Simulation summary

When intermetallic Pd8SnPb3 (Pm) is calculated with r²SCAN (remark: doubtful: it includes the strain energy of another functional's geometry), the energy of mixing from Pd2Sn and Pd2Pb in the Pnma structure is 4.994 meV/atom.
We ran r²SCAN on intermetallic Pd4SnPb (Pmn21) (remark: doubtful: it includes the strain energy of another functional's geometry) and found that its energy of mixing from Pd2Sn and Pd2Pb in the Pnma structure is 10.35 meV/atom.